First-principles data

| Compound | Method | Remark | Result |
|---|---|---|---|
| isolated Sb adatom at the A step of stepped Co(0001) (square microfacet) | transition-state theory on RPBE | the same calculation in r2SCAN+rVV10 missed its lab check on barriers; only a scale, as the barrier is under 3 kT | on-terrace surface-diffusion hopping rate per path at 25 °C 1e+11 s⁻¹; on-terrace surface-diffusion hopping rate per path at 100 °C 1.7e+11 s⁻¹; on-terrace surface-diffusion hopping rate per path at 250 °C 3e+11 s⁻¹; on-terrace surface-diffusion hopping rate per path at 400 °C 4.1e+11 s⁻¹ |
| isolated Nb(ads) at step B (triangular microfacet) of Au(111) | transition-state theory on RPBE with r2SCAN+rVV10's prefactor | the same calculation in r2SCAN+rVV10 missed its lab check on barriers; only a scale, as the barrier is under 3 kT | on-terrace surface-diffusion hopping rate per path at 400 °C 1.9e+11 s⁻¹ |
| isolated Cu adatom at the A step of stepped Ag(111) (square microfacet) | transition-state theory on r2SCAN+rVV10 | this method missed its lab check on barriers | on-terrace surface-diffusion hopping rate per path at 25 °C 8e+10 s⁻¹ |
| single Hf adatom at a close-packed step on the Ta(110) surface | transition-state theory on r2SCAN+rVV10 with PBEsol's prefactor | this method missed its lab check on barriers; the program warned about an electronic state; the slab's magnetism may be an artefact | on-terrace surface-diffusion hopping rate per path at 25 °C 3.6e+06 s⁻¹; on-terrace surface-diffusion hopping rate per path at 100 °C 4.7e+07 s⁻¹; on-terrace surface-diffusion hopping rate per path at 250 °C 8.9e+08 s⁻¹; on-terrace surface-diffusion hopping rate per path at 400 °C 4.6e+09 s⁻¹ |
| isolated Zn adatom at the A step of stepped Ni(111) (square microfacet) | transition-state theory on RPBE | the same calculation in r2SCAN+rVV10 missed its lab check on barriers; only a scale, as the barrier is under 3 kT | on-terrace surface-diffusion hopping rate per path at 25 °C 1.7e+11 s⁻¹; on-terrace surface-diffusion hopping rate per path at 100 °C 2.6e+11 s⁻¹; on-terrace surface-diffusion hopping rate per path at 250 °C 4.2e+11 s⁻¹; on-terrace surface-diffusion hopping rate per path at 400 °C 5.5e+11 s⁻¹ |
| isolated Ti adatom at the A step of stepped Cu(111) (square microfacet) | transition-state theory on PBEsol with r2SCAN+rVV10's prefactor | the same calculation in r2SCAN+rVV10 missed its lab check on barriers; the adatom is metastable, as it's lower once it enters or rearranges the surface; only a scale, as the barrier is under 3 kT | on-terrace surface-diffusion hopping rate per path at 25 °C 1.1e+12 s⁻¹; on-terrace surface-diffusion hopping rate per path at 100 °C 1.2e+12 s⁻¹; on-terrace surface-diffusion hopping rate per path at 250 °C 1.2e+12 s⁻¹; on-terrace surface-diffusion hopping rate per path at 400 °C 1.2e+12 s⁻¹ |
| isolated Fe adatom at the A step of stepped Pt(111) (square microfacet) | transition-state theory on RPBE with PBEsol's prefactor | the same calculation in r2SCAN+rVV10 missed its lab check on barriers | on-terrace surface-diffusion hopping rate per path at 25 °C 2.1e+09 s⁻¹; on-terrace surface-diffusion hopping rate per path at 100 °C 9.4e+09 s⁻¹; on-terrace surface-diffusion hopping rate per path at 250 °C 5.1e+10 s⁻¹; on-terrace surface-diffusion hopping rate per path at 400 °C 1.3e+11 s⁻¹ |
| isolated Sn(ads) at step B (triangular microfacet) of Ti(0001) | transition-state theory on PBEsol | the same calculation in r2SCAN+rVV10 missed its lab check on barriers; the adatom is metastable, as it's lower once it enters or rearranges the surface; the program warned about an electronic state; only a scale, as the barrier is under 3 kT | on-terrace surface-diffusion hopping rate per path at 250 °C 1e+11 s⁻¹; on-terrace surface-diffusion hopping rate per path at 400 °C 2e+11 s⁻¹ |
| single Ni adatom at a close-packed step on the V(110) surface | transition-state theory on RPBE with PBEsol's prefactor | the same calculation in r2SCAN+rVV10 missed its lab check on barriers; the adatom is metastable, as it's lower once it enters or rearranges the surface | on-terrace surface-diffusion hopping rate per path at 25 °C 9.6e+06 s⁻¹; on-terrace surface-diffusion hopping rate per path at 100 °C 1.1e+08 s⁻¹; on-terrace surface-diffusion hopping rate per path at 250 °C 1.9e+09 s⁻¹; on-terrace surface-diffusion hopping rate per path at 400 °C 9.1e+09 s⁻¹ |
| isolated Zr adatom at the A step of stepped Al(111) (square microfacet) | transition-state theory on r2SCAN+rVV10 | this method missed its lab check on barriers; the adatom is metastable, as it's lower once it enters or rearranges the surface; only a scale, as the barrier is under 3 kT | on-terrace surface-diffusion hopping rate per path at 400 °C 1.7e+11 s⁻¹ |
| isolated Hf adatom at the A step of stepped Ru(0001) (square microfacet) | transition-state theory on PBEsol | the same calculation in r2SCAN+rVV10 missed its lab check on barriers | on-terrace surface-diffusion hopping rate per path at 25 °C 6.3e+06 s⁻¹; on-terrace surface-diffusion hopping rate per path at 100 °C 7.8e+07 s⁻¹; on-terrace surface-diffusion hopping rate per path at 250 °C 1.4e+09 s⁻¹; on-terrace surface-diffusion hopping rate per path at 400 °C 6.8e+09 s⁻¹ |
| isolated Ru(ads) at step B (triangular microfacet) of Pd(111) | transition-state theory on RPBE with PBEsol's prefactor | the same calculation in r2SCAN+rVV10 missed its lab check on barriers; the adatom is metastable, as it's lower once it enters or rearranges the surface; the slab's magnetism may be an artefact; only a scale, as the barrier is under 3 kT | on-terrace surface-diffusion hopping rate per path at 250 °C 2.8e+11 s⁻¹; on-terrace surface-diffusion hopping rate per path at 400 °C 4.5e+11 s⁻¹ |
| a single W adatom at a close-packed step of Nb(110) | transition-state theory on r2SCAN+rVV10 with PBEsol's prefactor | this method missed its lab check on barriers; the adatom is metastable, as it's lower once it enters or rearranges the surface; the program warned about an electronic state; the slab's magnetism may be an artefact | on-terrace surface-diffusion hopping rate per path at 25 °C 7300 s⁻¹; on-terrace surface-diffusion hopping rate per path at 100 °C 340000 s⁻¹; on-terrace surface-diffusion hopping rate per path at 250 °C 2.7e+07 s⁻¹; on-terrace surface-diffusion hopping rate per path at 400 °C 3e+08 s⁻¹ |
| isolated Zn adatom at the A step of stepped Os(0001) (square microfacet) | transition-state theory on PBEsol with r2SCAN+rVV10's prefactor | the same calculation in r2SCAN+rVV10 missed its lab check on barriers; only a scale, as the barrier is under 3 kT | on-terrace surface-diffusion hopping rate per path at 250 °C 2.2e+11 s⁻¹; on-terrace surface-diffusion hopping rate per path at 400 °C 3.6e+11 s⁻¹ |
| isolated Cu adatom at the A step of stepped Hf(0001) (square microfacet) | transition-state theory on RPBE with PBEsol's prefactor | the same calculation in r2SCAN+rVV10 missed its lab check on barriers; the slab's magnetism may be an artefact | on-terrace surface-diffusion hopping rate per path at 25 °C 5.3e+09 s⁻¹; on-terrace surface-diffusion hopping rate per path at 100 °C 1.8e+10 s⁻¹; on-terrace surface-diffusion hopping rate per path at 250 °C 6.8e+10 s⁻¹ |